DFT results

Within G0W0 from r2SCAN, Mo3Se4 (space group R-3) is found to have a lifetime of electrons at 2 eV by G0W0 of 7.5 fs, an inelastic mean free path of electrons at 2 eV by G0W0 of 1.1 nm, an inelastic mean free path of electrons at 5 eV by G0W0 of 0.3 nm, a lifetime of holes at 2 eV by G0W0 of 2.8 fs and an inelastic mean free path of holes at 2 eV by G0W0 of 0.48 nm. Within r2SCANh, O7 Sn2 Tb2 (space group No. 227) is found to have a density of 7.90 g/cm³ and an energy above competing phases of -84 meV/atom. Within r2SCAN, a (411)-oriented Ca4 Rh3 surface (space group No. 220) (remark: perhaps lowered by a distortion) is found to have a surface energy of 0.39 J/m2. Cu1 Pr1 Se3 Sr1 (space group No. 62) was studied in r2SCAN+rVV10, where its volume equals 25.6 Å³/atom.